Compound  Space group  Method  Remark  Mixing enthalpy with respect to P21/c Li2SO4 and P21/c Li2SeO4 [meV/atom]
Li8SeS3O16  P1, #1  PBE  doubtful: it includes the strain energy of another functional's geometry  2.049